DFT results

Q: What does r2SCAN meta-GGA give for a Cl dopant on a C site neighboring a vanadium dopant on a Si site in 4H-silicon carbide (on the quasi-cubic site of C and the quasi-cubic site of Si, net spin 1 μB at charge +3 and 2 μB at charge +2) (remark: such values missed their lab check)?
A: The relaxation energy (charge +3, from the geometry of charge +2) is 0.44 eV, the Huang Rhys factor (charge +3, from the geometry of charge +2) is 8.9, the effective phonon energy (charge +3, along the +3/+2 configuration coordinate) is 43 meV, the relaxation energy (charge +2, from the geometry of charge +3) is 0.44 eV, the Huang Rhys factor (charge +2, from the geometry of charge +3) is 8.9 and the effective phonon energy (charge +2, along the +3/+2 configuration coordinate) is 43 meV.

Q: What does r2SCAN meta-GGA give for a C dopant on an O site neighboring an O vacancy in β-gallium oxide (3-fold Ga-coordinated O site (mean distance 1.91 Å) and 4-fold Ga-coordinated O site (mean distance 2.01 Å), total magnetic moment 1 μB for q = +1 and 0 μB for q = 0, metastable configuration for q = 0) (remark: one charge is never the lowest (negative U); a lower electronic state was found; such values missed their lab check)?
A: The relaxation energy (charge +1, from the geometry of charge 0) is 1.43 eV, the Huang Rhys factor (charge +1, from the geometry of charge 0) is 46, the effective phonon energy (charge +1, along the +1/0 configuration coordinate) is 27 meV, the relaxation energy (charge 0, from the geometry of charge +1) is 0.92 eV, the Huang Rhys factor (charge 0, from the geometry of charge +1) is 31 and the effective phonon energy (charge 0, along the +1/0 configuration coordinate) is 23 meV.

Task: estimate the DD-r2SCAN result for an Al dopant on a Hf site neighboring an O vacancy in monoclinic hafnium oxide (on O bonded to 3 Hf at 2.08 Å on average, magnetization 0 μB per cell at charge +1 and 1 μB per cell at charge 0) (remark: such values missed their lab check).
Answer: relaxation energy (charge +1, from the geometry of charge 0) 1.22 eV, Huang Rhys factor (charge +1, from the geometry of charge 0) 39, effective phonon energy (charge +1, along the +1/0 configuration coordinate) 26 meV, relaxation energy (charge 0, from the geometry of charge +1) 1.18 eV, Huang Rhys factor (charge 0, from the geometry of charge +1) 38 and effective phonon energy (charge 0, along the +1/0 configuration coordinate) 26 meV

Q: What does DD-r2SCAN give for As on Ge's site next to P on Ge's site in diamond-cubic Ge (space group Fd-3m) (net spin 1 μB at charge +1 and 0 μB at charge 0, in a metastable form at charge 0) (remark: the pair isn't bound at some charges; such values missed their lab check)?
A: The relaxation energy (charge +1, from the geometry of charge 0) is 0.15 eV, the Huang Rhys factor (charge +1, from the geometry of charge 0) is 9.6, the effective phonon energy (charge +1, along the +1/0 configuration coordinate) is 16 meV, the relaxation energy (charge 0, from the geometry of charge +1) is 0.11 eV, the Huang Rhys factor (charge 0, from the geometry of charge +1) is 8.3 and the effective phonon energy (charge 0, along the +1/0 configuration coordinate) is 14 meV.